compound, case, theory, result
first transition state in the aqueous cleavage of the Si-N bond of Si(NH2)2(OH)-NHSiH3 (a cluster model of silicon nitride) by H2O2 (keeping its O-O bond), "3 further explicit waters, etchant at 1 mol/L, associative path; at this point: Si-O forms", B3LYP-D4/C-PCM, distance between the central Si and the leaving N 1.732 Å; imaginary frequency magnitude 130 cm^-1; internuclear distance of the nascent Si–O bond 2.447 Å; attack angle relative to the bond to the leaving group 174 deg
second transition state in the aqueous cleavage of the Si-N bond of Si(OSiH3)2(NH2)-NHSiH3 (a cluster model of silicon oxynitride) by HF, "3 further explicit waters, etchant at 1 mol/L, associative path; at this point: Si-O forms", B3LYP-D4/C-PCM, distance between the central Si and the leaving N 1.739 Å; imaginary frequency magnitude 46 cm^-1; internuclear distance of the nascent Si–O bond 2.530 Å; attack angle relative to the bond to the leaving group 172 deg
first-formed intermediate of the etch step in which aqueous HF2⁻ breaks the Si-N linkage of the silicon nitride model compound SiF3-NHSi(OH)3, "3 further explicit waters, etchant at 1 mol/L, associative path; at this point: adduct", B3LYP-D4/C-PCM, distance between the central Si and the leaving N 1.719 Å
the first intermediate in the aqueous cleavage of the Si-N bond of Si(NH2)3-NHSi(OH)3 (a cluster model of silicon nitride) by OH⁻, "3 further explicit waters, etchant at 1 mol/L, associative path; at this point: adduct", B3LYP-D4/C-PCM, distance between the central Si and the leaving N 1.785 Å; length of the new Si-O bond 1.836 Å; new bond–leaving group bond angle 88 deg
first transition state in the aqueous cleavage of the Si-N bond of Si(NH2)3-NH2 (a cluster model of silicon nitride) by NH2OH (by its O), "3 further explicit waters, etchant at 1 mol/L, associative path; at this point: Si-O forms", B3LYP-D4/C-PCM, distance between the central Si and the leaving N 1.845 Å; imaginary frequency magnitude 84 cm^-1; internuclear distance of the nascent Si–O bond 2.566 Å; attack angle relative to the bond to the leaving group 72 deg
"the second intermediate in the aqueous cleavage of the Si-N bond of SiF-NH at a corner of the cage Si4(NH)6, whose other corners bear H (a cluster model of silicon nitride) by H3PO4", "3 further explicit waters, etchant at 1 mol/L, associative path; at this point: adduct", B3LYP-D4/C-PCM, distance between the central Si and the leaving N 2.086 Å; length of the new Si-O bond 1.665 Å; new bond–leaving group bond angle 82 deg
the first transition state in the aqueous cleavage of the Si-N bond of SiF3-NHSiH3 (a cluster model of silicon nitride) by OH⁻ with N(CH3)4⁺, "3 further explicit waters, etchant at 1 mol/L, its parts already together, associative path; at this point: Si-O forms and H transfer", B3LYP-D4/C-PCM, distance between the central Si and the leaving N 1.661 Å; imaginary frequency magnitude 54 cm^-1; internuclear distance of the nascent Si–O bond 2.940 Å; attack angle relative to the bond to the leaving group 80 deg
the second intermediate in the aqueous cleavage of the Si-N bond of Si(OH)3-NH2 (a cluster model of silicon nitride) by OH⁻, "1 further explicit water, etchant at 1 mol/L, associative path; at this point: adduct", B3LYP-D4/C-PCM, distance between the central Si and the leaving N 2.024 Å
intermediate in the aqueous cleavage of the Si-N bond of Si(NHSiH3)2(OH)-NHSiH3 (a cluster model of silicon nitride) by H2F3⁻, "3 further explicit waters, etchant at 1 mol/L, associative path; at this point: adduct", B3LYP-D4/C-PCM, distance between the central Si and the leaving N 1.981 Å; length of the new Si-F bond 1.743 Å; new bond–leaving group bond angle 178 deg
third transition state in the aqueous cleavage of the Si-N bond of Si(OH)3-NHSi(OH)3 (a cluster model of silicon nitride) by water, "3 further explicit waters, in pure water, associative path; at this point: Si-N breaks", B3LYP-D4/C-PCM, distance between the central Si and the leaving N 2.402 Å; imaginary frequency magnitude 167 cm^-1
"first intermediate in the aqueous cleavage of the Si-N bond of SiF-NH at a corner of the cage Si4(NH)6, whose other corners bear H (a cluster model of silicon nitride) by water (helped by H3PO4)", "3 further explicit waters, etchant at 1 mol/L, associative path; at this point: adduct", B3LYP-D4/C-PCM, distance between the central Si and the leaving N 1.736 Å; length of the new Si-O bond 1.728 Å; new bond–leaving group bond angle 124 deg
TS2 for Si–N bond cleavage in Si(NH2)3-N(CH3)2 (SiCN cluster model) by aqueous HF2⁻, "3 further explicit waters, etchant at 1 mol/L, associative path; at this point: Si-N breaks", B3LYP-D4/C-PCM, distance between the central Si and the leaving N 2.573 Å; imaginary frequency magnitude 48 cm^-1
the first transition state in the aqueous cleavage of the Si-N bond of Si(NH2)2(OH)-N(SiH3)2 (a cluster model of silicon nitride) by acid hydrolysis with H3O⁺, "3 further explicit waters, etchant at 1 mol/L, associative path; at this point: Si-O forms", B3LYP-D4/C-PCM, distance between the central Si and the leaving N 1.713 Å; imaginary frequency magnitude 55 cm^-1; internuclear distance of the nascent Si–O bond 2.550 Å; attack angle relative to the bond to the leaving group 86 deg
second transition state in the aqueous cleavage of the Si-N bond of Si(OH)3-NH2 (a cluster model of silicon nitride) by F⁻, "4 further explicit waters, etchant at 1 mol/L, associative path; at this point: H transfer", B3LYP-D4/C-PCM, distance between the central Si and the leaving N 1.851 Å; imaginary frequency magnitude 994 cm^-1
the third intermediate in the aqueous cleavage of the Si-N bond of Si(NH2)F2-NH2 (a cluster model of silicon nitride) by water (helped by H3PO4), "3 further explicit waters, etchant at 1 mol/L, associative path; at this point: adduct", B3LYP-D4/C-PCM, distance between the central Si and the leaving N 1.921 Å
fourth transition state in the aqueous cleavage of the Si-N bond of SiF3-NHSiH3 (a cluster model of silicon nitride) by NH3, "3 further explicit waters, etchant at 1 mol/L, associative path; at this point: Si-N breaks", B3LYP-D4/C-PCM, distance between the central Si and the leaving N 3.116 Å; imaginary frequency magnitude 64 cm^-1